Simulation summary

With r²SCAN, we obtain for Mn4FeTe5 in R-3m a magnetization M of 0.4 Bohr magnetons per atom.

Calculations on K4Sn2Sb2BrCl in R3m (temperature: 300) with r²SCAN+rVV10 yield a κph ∥ c (300 K, BTE, r2SCAN) of 0.85 W m-1 K-1.

With r²SCAN+rVV10, we obtain for ordered SnAs0.25P0.75(0001) surface in No. 148 an E_surf of 0.2 J/m2.

Calculations on MnGe5Te6Se in R3m with r²SCAN yield an atomic volume of 27 Å³/atom.

Calculations on ordered NaTa0.5Nb0.5O2 in No. 187 (temperature: 300) with r²SCAN yield a κph ∥ c (300 K, BTE, r2SCAN) of 3.93 W m-1 K-1.

Calculations on Zr3MnFe8 in No. 160 with r²SCAN yield a shear elastic modulus of 85 GPa and a Young's modulus of 212 GPa.

With an optimally tuned hybrid (PBE-based), we obtain for Zn7O6S in C2 an optimally tuned αSR of 25.9 % and a ⟨r²⟩ − ⟨r⟩² of the Wannier function used for tuning of 1.00 Å².

Calculations on ordered Hf0.5Zr0.5N in No. 166 (spin-orbit: if heavy) with the Boltzmann equation for a metal (r²SCAN, scaled by Ziman's formula, with PBEsol's spin-orbit correction) yield a r2SCAN Ziman electron-phonon resistivity at 77 K, SOC-corrected where applicable of 2.29 μΩ-cm.

With r²SCANh, we obtain for Cs3LuHf2Ge3TeO16 in No. 8 a total (electronic + ionic) dielectric constant of 7.

With r²SCAN+rVV10, we obtain for In5AlS9 in No. 185 a magnetization M of 0.0 Bohr magnetons per atom.

Calculations on Ba(IO3)2·H2O in P-1 with an optimally tuned hybrid with spin-orbit coupling yield a theoretical energy gap of 6.8 eV.

Calculations on antiperovskite Ba3SnO(210) surface with r²SCAN+rVV10 yield an E_vac − EF of 2.4 eV.